{"compound": "amorphous HfF4", "system": "reaction Hf(hfac)3* + F* + Hhfac(g) → Hf(hfac)4* + HF(g) at a top Hf atom (originally bonded to 6 F), 1.39 nm² cell", "method": "HSE06-D3(BJ)//r²SCAN+rVV10", "remark": "not checked against measurements; a state may be metastable; crowded by its periodic images; includes a rearrangement of the surface; one site of one small amorphous model", "ΔE_rxn for the ligand-uptake step [eV]": 0.48}
{"compound": "clean In₂O₃(111) surface of the bixbyite phase", "system": "reaction In(Me2amd)* + H(Me2amd)(g) → In(Me2amd)2* + H* (on O) (Me2amd = N,N'-dimethylacetamidinate) at a top In atom (originally bonded to 5 O), 1.78 nm² cell", "method": "r²SCAN+rVV10", "remark": "not checked against measurements; a state may be metastable", "ΔE_rxn for the ligand-uptake step [eV]": -0.30}
{"compound": "a-SiO₂ with an areal fluorine density of 4.1×10¹⁴ cm⁻²", "system": "reaction Si* + F* + HCl(g) → SiCl* + HF(g) at a top Si atom (originally bonded to 3 O and 1 F), 1.45 nm² cell", "method": "RPBE//r²SCAN+rVV10", "remark": "not checked against measurements; one patch of a glass that a learned potential made", "ΔE_rxn for the ligand-uptake step [eV]": 0.52}
{"compound": "fluorinated Y₂O₃(111) surface of the bixbyite phase at a F coverage of 3.1 nm⁻²", "system": "reaction Y(hfac)* + F* + Hhfac(g) → Y(hfac)2* + HF(g) at a top Y atom (originally bonded to 3 O and 3 F), 1.94 nm² cell", "method": "ωB97M-V//r²SCAN+rVV10", "remark": "not checked against measurements; a state may be metastable", "ΔE_rxn for the ligand-uptake step [eV]": -0.29}
{"compound": "α-AlF3(11-20)", "system": "reaction Al* + PMe3(g) → Al(PMe3)* at a top Al atom (originally bonded to 5 F), 1.39 nm² cell", "method": "rev-vdW-DF2//r²SCAN+rVV10", "remark": "not checked against measurements", "ΔE_rxn for the ligand-uptake step [eV]": -1.57}
{"compound": "fluorinated β-Ga₂O₃ (010) surface with an F coverage of 11.6 nm⁻²", "system": "reaction Ga* + F* + SiCl4(g) → GaCl* + SiFCl3(g) at a top Ga atom (originally bonded to 3 F and 2 O), 1.37 nm² cell", "method": "HSE06-D3(BJ)//r²SCAN+rVV10", "remark": "not checked against measurements; the surface is metastable, as it has a lower form", "ΔE_rxn for the ligand-uptake step [eV]": -0.97}
{"compound": "fluorinated anatase TiO₂(101), with 10.3 F per nm²", "system": "reaction TiCl* + F* + SiCl4(g) → TiCl2* + SiFCl3(g) at a top Ti atom (originally bonded to 4 O and 2 F), 1.16 nm² cell", "method": "r²SCAN+rVV10", "remark": "not checked against measurements; a state may be metastable", "ΔE_rxn for the ligand-uptake step [eV]": -0.16}
{"compound": "F-covered monoclinic ZrO₂(1̄11), 18.0 F atoms/nm²", "system": "reaction Zr(OCH3)2* + F* + Si(CH3)3(OCH3)(g) → Zr(OCH3)3* + SiF(CH3)3(g) at a top Zr atom (originally bonded to already come out onto the surface, 6.4 Å from its site, and has 6 F), in a rebuilt form of the surface, 1.33 nm² cell", "method": "r²SCAN+rVV10", "remark": "not checked against measurements; includes a rearrangement of the surface; the surface has many rebuilt forms, and lower ones may exist; the surface is metastable, as it has a lower form", "ΔE_rxn for the ligand-uptake step [eV]": -0.28}
{"compound": "YF₃(010)", "system": "reaction Y(acac)2* + F* + Sn(acac)2(g) → Y(acac)3* + SnF(acac)(g) at a top Y atom (originally bonded to 8 F), 1.66 nm² cell", "method": "HSE06-D3(BJ)//r²SCAN+rVV10", "remark": "not checked against measurements; a state may be metastable", "ΔE_rxn for the ligand-uptake step [eV]": 0.25}
{"compound": "a-HfO₂ with an areal fluorine density of 6.7×10¹⁴ cm⁻²", "system": "reaction Hf* + F* + HI(g) → HfI* + HF(g) at a top Hf atom (originally bonded to 5 F and 1 O), 1.19 nm² cell", "method": "r²SCAN+rVV10", "remark": "not checked against measurements; one patch of a glass that a learned potential made; the surface is metastable, as it has a lower form", "ΔE_rxn for the ligand-uptake step [eV]": 0.29}
{"compound": "ZnF₂(110)", "system": "reaction Zn* + PMe3(g) → Zn(PMe3)* at a top Zn atom (originally bonded to 5 F), 1.65 nm² cell", "method": "rev-vdW-DF2//r²SCAN+rVV10", "remark": "not checked against measurements", "ΔE_rxn for the ligand-uptake step [eV]": -1.77}
{"compound": "ScF₃(100) surface at its five-coordinated site", "system": "reaction ScBr* + F* + SiBr4(g) → ScBr2* + SiFBr3(g) at a top Sc atom (originally bonded to 5 F), 1.62 nm² cell", "method": "rev-vdW-DF2//r²SCAN+rVV10", "remark": "not checked against measurements; a state may be metastable", "ΔE_rxn for the ligand-uptake step [eV]": -0.26}
{"compound": "fluorinated α-Al2O3(0001), with 15.3 F per nm²", "system": "reaction Al* + F* + CH4(g) → Al(CH3)* + HF(g) at a top Al atom (originally bonded to 3 O and 3 F), 1.37 nm² cell", "method": "RPBE//r²SCAN+rVV10", "remark": "not checked against measurements", "ΔE_rxn for the ligand-uptake step [eV]": 3.03}
{"compound": "amorphous HfOF₂", "system": "reaction Hf(CH3)3* + F* + Al(CH3)3(g) → Hf(CH3)4* + AlF(CH3)2(g) at a top Hf atom (originally bonded to 6 F), 1.39 nm² cell", "method": "r²SCAN+rVV10", "remark": "not checked against measurements; one site of one small amorphous model", "ΔE_rxn for the ligand-uptake step [eV]": 0.44}
{"compound": "MgCl2(10-14)", "system": "reaction Mg* + DME(g) → Mg(DME)* (DME = 1,2-dimethoxyethane) at a top Mg atom (originally bonded to 5 Cl), 1.56 nm² cell", "method": "rev-vdW-DF2//r²SCAN+rVV10", "remark": "not checked against measurements", "ΔE_rxn for the ligand-uptake step [eV]": -1.20}
{"compound": "bare wurtzite ZnO(10-10)", "system": "reaction ZnCl2(NH3)* + NH3(g) → ZnCl2(NH3)2* at a top Zn atom (originally bonded to 3 O), 1.34 nm² cell", "method": "rev-vdW-DF2//r²SCAN+rVV10", "remark": "not checked against measurements; a state may be metastable", "ΔE_rxn for the ligand-uptake step [eV]": -1.18}